{"formula": "Cr2 O16 P5", "sg": "No. 13", "xc": "r2SCAN+U", "electron DOS mass m_de [m_0]": 17, "electron effective density of states (Nc) at 300 K [cm⁻³]": 1.8e+21, "energy of the next same-spin conduction band above the lowest conduction band [eV]": 0.00, "energy distance to the bottom of the conduction band of opposite spin [eV]": 3.35, "hole effective mass m_h* [m_0]": 5.3, "DOS effective mass m*_DOS (holes) [m_0]": 3.4}
{"formula": "Nb4 Sb2 Si1", "sg": "No. 140", "xc": "DFT (r2SCAN)", "real part of the dielectric constant at a wavelength of 633 nm": 6.0, "optical dielectric constant (imaginary part, 633 nm)": 23}